Computed values

| formula | symmetry | method | result |
|---|---|---|---|
| KRb5O3 | #10 | r2SCAN meta-GGA | r2SCAN Eg w/o SOC 1.91 eV |
| Pt3MgLa2Ge4 | #115 | r2SCAN meta-GGA | plasma frequency 4.47 eV; root-mean-square Fermi velocity 6.24 ×10⁵ m/s; ρ0λ product 16.3 ×10⁻¹⁶ Ω m²; smallest intraband plasma frequency 2.81 eV; ωp,max 5.10 eV; ρλ along the most favorable axis 12.8 ×10⁻¹⁶ Ω m² |